[DFT-PBE] PtPdSi₂(100) surface (Pmn2₁), film thickness 5.3 Å: workfunction = 4.7 eV
[DFT-PBE] NbTiO4 (Cmmm), (100) surface, 10.0 Å film: near-Fermi-level density of states (DOS, window half-width ≈ 0.2 eV) = 0.451 states/eV per atom
[DFT (LDA)] quartz (silicon dioxide) (P3₁21), neutral vacant silicon site (Va_Si), 27-atom cell, Si-rich growth conditions (remark: doubtful: it includes the strain energy of another functional's geometry): E_form = 17.0 eV
[DFT-PBEsol] Ge3Si3N8 (R-3m), C substituting for N (next to 2 Ge and 2 Si), 3.12% C: lattice parameter along the a axis = 5.649 Å, c lattice constant = 13.88 Å, average distance from the dopant site to its 4 nearest neighbors = 1.932 Å, atomic volume change ΔΩ/Ω_0 = 0.547 %
[DFT-PBEsol] aluminium oxide (R-3), phosphorus atom occupying an oxygen lattice site (P_O), 1 out of 24: lattice parameter along the a axis = 4.880 Å, c lattice constant = 13.69 Å, average distance from the dopant site to its 4 nearest neighbors = 2.306 Å, atomic volume change ΔΩ/Ω_0 = 4.355 %
[DFT-PBE] SnGe₂SiO₈ (Cmm2): lattice parameter along the a axis = 6.322 Å, lattice parameter b = 6.430 Å, c lattice constant = 5.896 Å
[PET-OMat-S (machine-learned potential)] Mn₂FeCoNi₁₂ (I4/mmm): formation enthalpy = -0.1 eV per atom
[PET-OMat-S (machine-learned potential)] PbSi₅C₆ (Cm), germanium atom occupying a silicon lattice site (Ge_Si) (site 3 of 5), 1 out of 10: substitution energy E_sub = 1.0 eV
[DFT-PBEsol] Y₂Al₄InGaN₈ (C2/m): volume = 10 Å3/atom
[DFT (LDA)] rhombohedral antimony (R-3m), substitutional arsenic atom (As_Sb), As doping level: 3.12% (remark: doubtful: the k-mesh, or the interpolation on it, may be too coarse): near-Fermi-level density of states (DOS, window half-width ≈ 0.4 eV) = 0.221 states/eV per atom
[r2SCAN+D4] BiAlS3 (P3m1), sheet, 3 layers (remark: doubtful): ionization potential (IP) = 3.4 eV
[PET-OMAD-S (machine-learned potential)] LaYB₄C₄ (P4/m), neutral vacant yttrium site (Va_Y), 40-site supercell, all Δμ = 0 relative to the elemental phases: E_form = 3.8 eV
[DFT (r2SCAN)] ZnHfO₃ (R3c): volume = 11 Å3/atom
[SevenNet-l3i5 (machine-learned potential)] YSc₂AlN₄ (P2/m): Debye temperature from elastic wave velocities = 682.6 K
[optB88-vdW] MoNbSe₄ (P-6m2), bismuth atom occupying a molybdenum lattice site (Bi_Mo), 1 out of 4 (remark: doubtful): near-Fermi-level density of states (DOS, window half-width ≈ 0.4 eV) = 0.598 states/eV per atom
[PET-OMat-S (machine-learned potential)] ZnSnBi2 (R3m), neutral Sn vacancy, 28-atom cell, from the pure elements: E_form = 1.2 eV